Calculated properties

| Crystal | Space group | Functional | Remark | Density of states within about 0.4 eV of the Fermi level [states/eV per atom] |
|---|---|---|---|---|
| Ta3Sn | Pm-3n | PBE | doubtful: the average over energy may be far from the value at the Fermi level itself, and can even change the other way | 0.901 |